First-principles data

| compound | case | functional | remark | result |
|---|---|---|---|---|
| S vacancy filled by N2 in a freestanding 2H-MoS2 monolayer | - | HSE06 | the same atoms are lower as another defect; not checked against measurements | formation energy in the neutral charge state with gas-phase N2 and α-S as references 3.70 eV |
| clean (111) surface of copper | reaction Ru(EtCp)2 → C14H17Ru* + H* (by C-H scission; Ru(EtCp)2 = bis(ethylcyclopentadienyl)ruthenium) at a full inhibitor layer of 1-hexyne (bound by BuCCH → C6H9* + ½ H2; 6.1 per nm²), less one molecule per cell,, supercell area 1.48 nm², p_gas = 10 Pa | transition-state theory on rev-vdW-DF2//r2SCAN+rVV10 | not checked against measurements; the inhibitors move aside, over an unknown barrier; with estimated vibrations | Arrhenius Ea of the reaction from the adsorbed state at 250 °C 2.46 eV; base-10 logarithm of the unimolecular rate constant from the adsorbed state in s⁻¹ at 250 °C -9.8; log10 of the reverse rate constant in s⁻¹ at 250 °C 7.0; log10 of the reactive sticking probability at 250 °C -23.1 |
| amorphous In-Ga-Zn oxide (In:Ga:Zn = 5:1:3) | O atom (bonded to 1 In, 1 Ga and 1 Zn; 3.36 Å from the defect) at an O vacancy (charge 0; the missing O was bonded to 2 In, 1 Ga and 1 Zn; nearest metals Ga at 1.8 Å, In at 2.1 Å, In at 2.1 Å, Zn at 2.5 Å and Ga at 3.5 Å) | r2SCAN | not checked against measurements; a learned potential made the glass; with the core hole its sign may differ | initial-state O 1s core-level shift (CLS) from the mean O binding energy in the defect-free film -0.22 eV; initial-state chemical shift of the O 1s XPS binding energy from the same atom's defect-free value -0.24 eV |
| cubic aluminium phosphide | Sn substituting for P | r2SCAN | the spin is unsure | unpaired electron count at charge 0 1; unpaired electron count at charge -1 0.0; Sn local moment for q = 0 (PAW sphere) 0.25 Bohr magnetons |